Task: estimate the r²SCAN result for Ni$_{2}$YLa$_{3}$ (No. 12).
Answer: worst-axis ρ$_{0λ}$ 52.6 ×10⁻¹⁶ Ω m² and transport spin polarization -2 %

Q: What does r²SCAN give for CaIr3Sn7 (R-3c)?
A: The worst-axis ρ$_{0λ}$ is 77.8 ×10⁻¹⁶ Ω m².

Task: estimate the r²SCAN result for Y8Al3Ge9 (C2/m).
Answer: worst-axis ρ$_{0λ}$ 39.7 ×10⁻¹⁶ Ω m²

Task: estimate the r²SCAN result for Pd$_{8}$Mn$_{2}$S (No. 71).
Answer: worst-axis ρ$_{0λ}$ 45.3 ×10⁻¹⁶ Ω m²

Q: What does r²SCAN give for MgSc (No. 129)?
A: The worst-axis ρ$_{0λ}$ is 38.5 ×10⁻¹⁶ Ω m² and the transport spin polarization is -14 %.

Task: estimate the r²SCAN result for Au$_{3}$Pd$_{4}$Sc (No. 139).
Answer: worst-axis ρ$_{0λ}$ 25.3 ×10⁻¹⁶ Ω m²

Q: What does r²SCAN give for Au$_{4}$Sr$_{2}$Ge$_{3}$As (No. 115)?
A: The worst-axis ρ$_{0λ}$ is 33.2 ×10⁻¹⁶ Ω m².

Q: What does r²SCAN give for Sr6In5Sn (Cmmm)?
A: The worst-axis ρ$_{0λ}$ is 21.8 ×10⁻¹⁶ Ω m².

Q: What does r²SCAN give for CuErSb$_{2}$ (No. 129)?
A: The worst-axis ρ$_{0λ}$ is 52.5 ×10⁻¹⁶ Ω m².

Q: What does r²SCAN give for Sc5RuGa4 (P4/mmm)?
A: The worst-axis ρ$_{0λ}$ is 23.8 ×10⁻¹⁶ Ω m².

Task: estimate the r²SCAN result for SnPtSr$_{2}$ (No. 11).
Answer: worst-axis ρ$_{0λ}$ 208 ×10⁻¹⁶ Ω m²

Q: What does r²SCAN give for SnIr$_{3}$Sr$_{2}$ (No. 166)?
A: The worst-axis ρ$_{0λ}$ is 17.9 ×10⁻¹⁶ Ω m².

Q: What does r²SCAN give for BiAg$_{2}$Mg (No. 123)?
A: The worst-axis ρ$_{0λ}$ is 29.8 ×10⁻¹⁶ Ω m².

Q: What does r²SCAN+rVV10 give for CaK$_{8}$Te$_{6}$ (No. 121)?
A: The worst-axis ρ$_{0λ}$ is 437 ×10⁻¹⁶ Ω m².

Q: What does r²SCAN give for Al$_{3}$Ag$_{2}$Y (No. 191)?
A: The worst-axis ρ$_{0λ}$ is 25.3 ×10⁻¹⁶ Ω m².

Task: estimate the r²SCAN result for GaZn$_{2}$Sr (No. 38).
Answer: worst-axis ρ$_{0λ}$ 21.0 ×10⁻¹⁶ Ω m²

Q: What does r²SCAN give for Ni$_{4}$ScB$_{4}$ (No. 137)?
A: The worst-axis ρ$_{0λ}$ is 12.1 ×10⁻¹⁶ Ω m².

Task: estimate the r²SCAN+U result for NiRhAsO6 (P-31c).
Answer: worst-axis ρ$_{0λ}$ 190 ×10⁻¹⁶ Ω m² and transport spin polarization 100 %

Task: estimate the r²SCAN result for AuY$_{5}$ (No. 12).
Answer: worst-axis ρ$_{0λ}$ 34.9 ×10⁻¹⁶ Ω m² and transport spin polarization -10 %

Task: estimate the r²SCAN result for AlNi$_{2}$Ba$_{2}$ (No. 15).
Answer: worst-axis ρ$_{0λ}$ 53.6 ×10⁻¹⁶ Ω m²

Q: What does r²SCAN give for Al$_{3}$PdBa (No. 63)?
A: The worst-axis ρ$_{0λ}$ is 26.3 ×10⁻¹⁶ Ω m².

Task: estimate the r²SCAN result for Al$_{3}$Sr$_{2}$Ge (No. 25).
Answer: worst-axis ρ$_{0λ}$ 35.4 ×10⁻¹⁶ Ω m²

Task: estimate the r²SCAN result for Ir$_{3}$Ru$_{2}$Ni (No. 12).
Answer: worst-axis ρ$_{0λ}$ 7.74 ×10⁻¹⁶ Ω m²

Q: What does r²SCAN give for Nb$_{3}$SnS$_{6}$ (No. 182)?
A: The worst-axis ρ$_{0λ}$ is 318 ×10⁻¹⁶ Ω m².

Q: What does r²SCAN give for VZr$_{2}$B$_{6}$ (No. 191)?
A: The worst-axis ρ$_{0λ}$ is 22.2 ×10⁻¹⁶ Ω m².

Task: estimate the r²SCAN result for PdPtCuGa (Pmmm).
Answer: worst-axis ρ$_{0λ}$ 29.3 ×10⁻¹⁶ Ω m²

Task: estimate the r²SCAN result for Ga$_{4}$Au$_{4}$Ca (No. 137).
Answer: worst-axis ρ$_{0λ}$ 25.6 ×10⁻¹⁶ Ω m²

Q: What does r²SCAN give for Sn$_{2}$PdMg (No. 63)?
A: The worst-axis ρ$_{0λ}$ is 17.7 ×10⁻¹⁶ Ω m².

Q: What does r²SCAN give for Al$_{3}$In$_{2}$Au$_{8}$ (No. 65)?
A: The worst-axis ρ$_{0λ}$ is 15.3 ×10⁻¹⁶ Ω m².

Task: estimate the r²SCAN result for AlZnIrCa (No. 38).
Answer: worst-axis ρ$_{0λ}$ 53.6 ×10⁻¹⁶ Ω m²

Task: estimate the r²SCAN result for Fe4Pt (I4/m).
Answer: worst-axis ρ$_{0λ}$ 10.4 ×10⁻¹⁶ Ω m² and transport spin polarization 54 %

Task: estimate the r²SCAN result for CrAcOSe$_{2}$ (No. 12).
Answer: worst-axis ρ$_{0λ}$ 255 ×10⁻¹⁶ Ω m²